formula & symmetry & case & functional & remark & net spin on the atom (in its Voronoi cell) [electrons] \\
\hline
monoclinic hafnium(IV) oxide & P2$_{1}$/c, No. 14 & defect pair of a substitutional Sc impurity at the Hf site and a substitutional F impurity at the O site, charge -1, spin 1/2, on the O site with 3 Hf at a mean 2.08 Å, about C1 symmetry, nucleus: Hf with 7 O at 2.07 to 2.24 Å, 3.22 Å from the atom with the most spin & DD-PBE0 on HSE06 geometries & - & 0.158 \\
4H-carborundum & P6$_{3}$mc, No. 186 & defect pair of a substitutional P impurity at the Si site and a substitutional Be impurity at the Si site, 4H polytype, charge 0, spin 1/2, on the hexagonal site of Si and the quasi-cubic site of Si, about C1 symmetry, nucleus: Si with 4 C at 1.86 to 1.90 Å, 1.86 Å from the atom with the most spin, the 2nd highest in isotropic coupling's size of 3 such & PBEsol on HSE06 geometries & - & 0.010 \\
A-lanthanum sesquioxide & - & substitutional Mn impurity at the La site, charge -1, spin 5/2, about C3v symmetry, nucleus: La with 7 O at 2.33 to 2.79 Å, 3.42 Å from the atom with the most spin, mean of 3 alike & DD-PBE0 on HSE06 geometries & - & 0.001 \\
α-aluminum(III) oxide & R$\bar{3}$c, No. 167 & defect pair of a substitutional Si impurity at the Al site and a substitutional Cl impurity at the O site, charge -1, spin 1/2, about C1 symmetry, nucleus: Si with 3 O at 1.84 to 2.03 Å, part of the defect and with the most spin & DD-PBE0 on HSE06 geometries & - & 0.553 \\
zinc-blende gallium monoarsenide & - & defect pair of a vacant As site and a substitutional Si impurity at the Ga site, charge +1, spin 1/2, about Cs symmetry, nucleus: Ga with 3 As at 2.49 to 2.59 Å, 3.73 Å from the atom with the most spin, mean of 2 alike & r2SCAN on HSE06 geometries & this charge is never the stable one & 0.044 \\
bixbyite yttrium sesquioxide & - & defect pair of a substitutional Si impurity at the Y site and a substitutional Si impurity at the Y site, charge +1, spin 1/2, on the Y site with 6 O at a mean 2.28 Å and the Y site with 6 O at a mean 2.28 Å, about C1 symmetry, nucleus: Si with 4 O at 1.65 to 1.70 Å, part of the defect, 3.63 Å from the atom with the most spin & HSE06 & this charge is never the stable one & 0.001 \\
m-zirconium(IV) oxide & - & substitutional Ir impurity at the Zr site, charge -2, spin 1/2, about C1 symmetry, nucleus: Zr with 7 O at 2.03 to 2.29 Å, 3.81 Å from the atom with the most spin & PBEsol on HSE06 geometries & this charge is never the stable one & 0.009 \\
α-quartz SiO2 & P3221 & Mg on Si's site next to Mg on Si's site, charge -1, spin 1/2, about C1 symmetry, nucleus: Si with 4 O at 1.56 to 1.64 Å, 3.88 Å from the atom with the most spin & r2SCAN on HSE06 geometries & - & 0.003 \\